Simulation summary

Crystal & Space group & Method & net magnetization [μ_B/atom] \\
\hline
Hf$_3$In$_2$N$_2$ & R$\bar{3}$m, rhombohedral & r2SCAN & 0.0 \\